First-principles data

Formula  Space group  System  Method  Result  experiment
CsYZnSe$_3$  Cmcm, orthorhombic  -  r2SCAN50  calculated energy gap 5.56 eV  band gap 2.41 eV (orthorhombic, single crystal, (010) face)
NaLuTe$_2$  R$\bar{3}$m, rhombohedral  -  r2SCAN+D3(BJ)-ATM+SOC  mean atomic volume 30.0 A^3/atom  -
MoTa$_3$Nb$_2$C$_3$  P3m1, trigonal  -  HSE  calculated energy gap 0.00 eV  -
BeGeSb2  I-42d  -  HSEsol  calculated energy gap 0.48 eV  -
rock-salt titanium monocarbide  Fm$\bar{3}$m, cubic  +0.75% [001] uniaxial strain  GGA-PBEsol  c-axis resistivity–mean free path product 23.61 10⁻¹⁶ Ω m²; strain energy E$_s$ 0.823 meV atom⁻¹; uniaxial stress (tension positive) 3.579 GPa; Fermi-surface average of v$_F$ 5.597 10⁵ m/s  -
BaSr$_5$O$_6$  P$\bar{6}$2m, hexagonal  -  r²SCAN  static dielectric constant κ 15.0  -
Mg$_2$AuAg  P4/mmm, tetragonal  -  r2SCAN+rVV10  mean density of states in a window of roughly ±0.2 eV centred on E$_F$ 0.263 states/eV per atom; Fermi-surface average of v$_F$ 12.49 10⁵ m/s  -
Rh$_2$ZnIn  P4/mmm, tetragonal  biaxial ε$_∥$ = -1%, (110) plane  SCAN  mean density of states in a window of roughly ±0.2 eV centred on E$_F$ 0.301 states/eV per atom; Fermi-surface average of v$_F$ 6.658 10⁵ m/s  -